Calculated properties

formula & system & method & remark & q(E$_{F}$ = E$_{VBM}$), Si [e] & stable defect charge at the n-type limit of the Si gap (E$_{F}$ = E$_{CBM}$) [e] \\
\hline
N-containing SiO$_{2}$ on Si(001) & Si dangling bond (backed by three Si, a model of the Pb1 centre) near the interface, 0.6 Å from interface 2 on the Si side & r2SCAN & one site in one model; shallow levels aren't counted & 0.00 & -1 \\
Si dangling bond (backed by three Si) near the interface of HfO2/SiO2 on Si(001) (model 2) & 0.6 Å inside the Si from interface 4, where its bottom (001) surface meets SiO$_{2}$ & HSE06 & one site in one model; shallow levels aren't counted & 0.00 & -1 \\